DFT results

monoclinic Zn<sub>7</sub>Ag<sub>5</sub>La (C2, No. 5), neutral zinc vacancy defect (next to 5 Ag, 2 La and 5 Zn), 26-atom cell, chemical potentials of the pure elements by HSE06 (remark: doubtful: it includes the strain energy of another functional's geometry) => ΔE<sub>f</sub> 0.60 eV
Cd4ZnS4Se (Cm), neutral S vacancy (site 3 of 4), 30-atom cell, from the pure elements by PBEsol => ΔE<sub>f</sub> 2.93 eV
Hf4C3Ge (P63/mmc), neutral Hf vacancy (6-fold site), 48-atom cell, from the pure elements by r2SCAN (remark: doubtful) => ΔE<sub>f</sub> 8.12 eV
trigonal Al<sub>3</sub>In<sub>2</sub>PdY<sub>3</sub> (P31m, No. 157), neutral interstitial boron, 27-atom cell, chemical potentials of the pure elements by r2SCAN => ΔE<sub>f</sub> 1.49 eV
tetragonal Pt<sub>5</sub>CrP (P4/mmm, No. 123), neutral chromium vacancy defect, 28-atom cell, chemical potentials of the pure elements by r2SCAN => ΔE<sub>f</sub> 1.93 eV
tetragonal Mo<sub>5</sub>NbTi<sub>2</sub> (I4/mmm, No. 139), neutral molybdenum-on-niobium antisite defect, 32-atom cell, chemical potentials of the pure elements by HSE06 (remark: doubtful: it includes the strain energy of another functional's geometry) => ΔE<sub>f</sub> -0.09 eV
Sc2Pd2Sn (R-3m), neutral Sc-on-Pd antisite, 35-atom cell, from the pure elements by PBEsol => ΔE<sub>f</sub> 1.70 eV
In3GaP4 (Pmm2), neutral In-on-Ga antisite, 32-atom cell, from the pure elements by PBEsol => ΔE<sub>f</sub> 0.34 eV
ZnAs2 (I4122), neutral As interstitial, 24-atom cell, As-rich by WC => ΔE<sub>f</sub> 1.81 eV
Y6C3Se2 (C2/m), neutral C vacancy (site 2 of 2), 33-atom cell, from the pure elements by HSE06 (remark: doubtful: it includes the strain energy of another functional's geometry) => ΔE<sub>f</sub> 1.28 eV
rhombohedral AlScGa<sub>3</sub>InN<sub>6</sub> (R3, No. 146), neutral nitrogen vacancy defect (next to 3 Ga and 1 Sc), 24-atom cell, chemical potentials of the pure elements by r2SCAN => ΔE<sub>f</sub> 3.68 eV
orthorhombic TiHfSi (Pnma, No. 62), neutral native titanium interstitial, 24-atom cell, chemical potentials of the pure elements by r2SCAN => ΔE<sub>f</sub> 4.68 eV